First-principles data

Q: What does PET-OMat-S (machine-learned potential) give for tetragonal MgSc4Ag5 (space group P4/mmm, No. 123)?
A: The lowest zone-centre optic mode frequency (negative when imaginary) is 43.83 cm-1.

Q: What does DFT (PBEsol) give for cubic Co4GaSe8 (space group F-43m, No. 216)?
A: The lowest zone-centre optic mode frequency (negative when imaginary) is 97.84 cm-1.

Q: What does DFT-LDA give for ZrPd3 (space group I4/mmm)?
A: The lowest zone-centre optic mode frequency (negative when imaginary) is 146.6 cm-1.

Q: What does PET-OMAD-S (machine-learned potential) give for In4GaAsSb4 (space group R3m)?
A: The lowest zone-centre optic mode frequency (negative when imaginary) is 26.81 cm-1.

Task: estimate the PET-OMat-S (machine-learned potential) result for tetragonal Pd8Cu (space group I4/mmm, No. 139).
Answer: lowest zone-centre optic mode frequency (negative when imaginary) 111.3 cm-1

Q: What does MACE-MPA-0 (machine-learned potential) give for tetragonal LaIr2SnSb (space group P4/nmm, No. 129)?
A: The lowest zone-centre optic mode frequency (negative when imaginary) is 37.89 cm-1.

Task: estimate the DFT (PBEsol) result for orthorhombic V11Cr (space group Cmmm, No. 65).
Answer: lowest zone-centre optic mode frequency (negative when imaginary) 149.2 cm-1

Q: What does MACE-MPA-0 (machine-learned potential) give for rhombohedral TiCoAl2 (space group R3m, No. 160)?
A: The lowest zone-centre optic mode frequency (negative when imaginary) is 69.36 cm-1.

Task: estimate the DFT (PBEsol) result for rhombohedral Cd4ZnSTe4 (space group R3m, No. 160).
Answer: lowest zone-centre optic mode frequency (negative when imaginary) 21.63 cm-1

Q: What does PET-OMAD-S (machine-learned potential) give for monoclinic Mg2Cd3STe4 (space group Cm, No. 8)?
A: The lowest zone-centre optic mode frequency (negative when imaginary) is 33.16 cm-1.

Q: What does DFT (PBEsol) give for cubic RhSn2 (space group Fm-3m, No. 225)?
A: The lowest zone-centre optic mode frequency (negative when imaginary) is 143.4 cm-1.

Q: What does PET-OMAD-S+D3(BJ) (machine-learned potential) give for Bi2S2Te (space group R3m)?
A: The lowest zone-centre optic mode frequency (negative when imaginary) is 41.10 cm-1.

Task: estimate the DFT (PBEsol) result for hexagonal RuZn2Si (space group P63/mmc, No. 194).
Answer: lowest zone-centre optic mode frequency (negative when imaginary) 92.08 cm-1

Task: estimate the EAM (force field) result for Fe5PtPd4 (space group P4/mmm).
Answer: lowest zone-centre optic mode frequency (negative when imaginary) 46.20 cm-1

Q: What does PET-OMat-S (machine-learned potential) give for tetragonal BaSc2As2 (space group I4/mmm, No. 139)?
A: The lowest zone-centre optic mode frequency (negative when imaginary) is 64.99 cm-1.

Q: What does r2SCAN+rVV10 give for monoclinic ordered GeS0.25Se0.75 (space group P21/m, No. 11)?
A: The lowest zone-centre optic mode frequency (negative when imaginary) is 35.45 cm-1.

Task: estimate the DFT (PBEsol) result for orthorhombic CoPSe (space group Pca21, No. 29).
Answer: lowest zone-centre optic mode frequency (negative when imaginary) 156.8 cm-1

Q: What does EAM (force field) give for monoclinic Co2Cu5 (space group C2/m, No. 12)?
A: The lowest zone-centre optic mode frequency (negative when imaginary) is 107.6 cm-1.

Q: What does r2SCAN meta-GGA give for LaInZnTe3 (space group P21/m)?
A: The lowest zone-centre optic mode frequency (negative when imaginary) is 28.79 cm-1.

Task: estimate the DFT (PBEsol) result for orthorhombic VIr2Al8 (space group Immm, No. 71).
Answer: lowest zone-centre optic mode frequency (negative when imaginary) 108.7 cm-1

Task: estimate the EAM (force field) result for rhombohedral CoCuAl3 (space group R3m, No. 160).
Answer: lowest zone-centre optic mode frequency (negative when imaginary) 76.49 cm-1

Q: What does PET-MAD-S 1.6 (machine-learned potential) give for trigonal WCuAl (space group P3112, No. 151)?
A: The lowest zone-centre optic mode frequency (negative when imaginary) is 91.34 cm-1.

Task: estimate the DFT (PBEsol) result for Ti4SnC2Se (space group P-6m2).
Answer: lowest zone-centre optic mode frequency (negative when imaginary) 81.63 cm-1

Task: estimate the DFT (PBEsol) result for monoclinic Y2LuScO6 (space group P21/c, No. 14).
Answer: lowest zone-centre optic mode frequency (negative when imaginary) 58.85 cm-1

Task: estimate the MACE-MPA-0 (machine-learned potential) result for Ti2RhN (space group R-3m).
Answer: lowest zone-centre optic mode frequency (negative when imaginary) 83.74 cm-1

Task: estimate the DFT (PBEsol) result for Rb3CrH6 (space group Fm-3m).
Answer: lowest zone-centre optic mode frequency (negative when imaginary) 70.07 cm-1

Task: estimate the MACE-MPA-0 (machine-learned potential) result for hexagonal VCu2 (space group P6/mmm, No. 191).
Answer: lowest zone-centre optic mode frequency (negative when imaginary) 47.63 cm-1

Task: estimate the PET-OMat-S (machine-learned potential) result for Mg3TiNi4 (space group P4/mmm).
Answer: lowest zone-centre optic mode frequency (negative when imaginary) 84.48 cm-1

Q: What does DFT (PBEsol) give for BaZn2Sb2 (space group P4/nmm)?
A: The lowest zone-centre optic mode frequency (negative when imaginary) is 45.19 cm-1.

Task: estimate the PET-OMat-S (machine-learned potential) result for orthorhombic Mg6Sn5Bi (space group Immm, No. 71).
Answer: lowest zone-centre optic mode frequency (negative when imaginary) 31.62 cm-1

Q: What does MACE-MPA-0 (machine-learned potential) give for Nb4NiInC2 (space group P-6m2)?
A: The lowest zone-centre optic mode frequency (negative when imaginary) is 48.58 cm-1.

Task: estimate the DFT (PBEsol) result for orthorhombic Ti6MoCo5 (space group Cmmm, No. 65).
Answer: lowest zone-centre optic mode frequency (negative when imaginary) 127.7 cm-1